Simulation summary

r²SCAN predicts that Al2AsSb (R3m) (-1.5% biaxial strain in the (0001) plane) has a theoretical direct band gap of 0.974 eV.

PBE+D3(BJ) gives CuO (P42/mmc) (+2% biaxial strain parallel to (001)) a theoretical bandgap energy of 0.00 eV.

GGA-PBE gives TiBr2 (Fm-3m) a volume of 24.7 Å^3/atom.

GGA-PBE predicts that Ba3CaAs2O (P4/mmm) has an electronic density of states near the Fermi level (within about 0.2 eV) of 0.205 states/eV per atom.

MACE-MPA-0 (machine-learned potential) gives MnAg2Sn (Fm-3m) an elastic modulus C11 of 63.62 GPa, an elastic modulus C12 of 78.36 GPa and an elastic modulus C44 of 34.63 GPa.

HSE06@PBE gives ordered Si0.5Ge0.5 (Ama2) (uniaxial strain ε = -1% along [010]) a theoretical direct band gap of 0.908 eV.

GGA-PBE gives InGaZnO4 (Imma) (Imma starting geometry no. 1) (remark: doubtful: it includes the strain energy of another functional's geometry) a formation energy from the elements of -1.60 eV atom⁻¹.

LDA gives Ta2CrN3 (P-6m2) (pressurized to 4 GPa) an a of 2.848 Å, a lattice constant c of 8.186 Å, a theoretical density of 13.16 g/cm^3, a ⟨d_NN⟩ of 2.118 Å and an avg. NN distance at the Ta site (6 neighbors) of 2.172 Å.